Calculated properties

[PET-OMat-S+D3(BJ) (machine-learned potential)] trigonal InGaAlSb3 [P3m1, trigonal], biaxial ε∥ = -2.4%, (0001) plane: elastic strain energy = 11.31 meV per atom, average of the two in-plane principal stresses (tension taken as positive) = -2.505 GPa
[r²SCAN] rhombohedral GaP [R-3m, rhombohedral], biaxial ε∥ = +3.6%, (0001) plane: elastic strain energy = 28.46 meV per atom, average of the two in-plane principal stresses (tension taken as positive) = 5.931 GPa